First-principles data

Cu3Si2 in C2/m
functional: hybrid DFT (HSE06)
theoretical VBM–CBM gap: 0.00 eV

YScSn in P4/nmm
functional: hybrid DFT (HSE06)
theoretical VBM–CBM gap: 0.00 eV

Rb4AuHCl2 in P2/m, monoclinic, fixed Cs4AuHCl2 cell
functional: hybrid DFT (HSE06)
theoretical VBM–CBM gap: 3.02 eV

Mg3AlGaSe6 in R3m, rhombohedral
functional: r²SCAN50+SOC
theoretical VBM–CBM gap: 2.32 eV

Cu2Al in P-3m1, trigonal
functional: HISS
theoretical VBM–CBM gap: 0.00 eV

Mn2OsSn in F-43m, cubic
functional: DFT (r2SCAN)
theoretical VBM–CBM gap: 0.00 eV

ordered Mo0.25W0.75O3 in Pm, monoclinic, +1.6% (001) biaxial strain, out-of-plane dimension fixed
functional: SCAN0
theoretical VBM–CBM gap: 3.35 eV

cristobalite-type BAsO4 in I-4, -2.4% biaxial strain in the (110) plane
functional: GW (G0W0@r²SCAN)
theoretical VBM–CBM gap: 8.00 eV